compound	space group	system	method	remark	radial force constant kr between Ni and each of its 6 nearest Ge neighbours [eV/Å²]
diamond-cubic Ge	Fd-3m	interstitial Ni, neutral	r²SCAN	rough, as an atom is too loosely held to be harmonic	3.0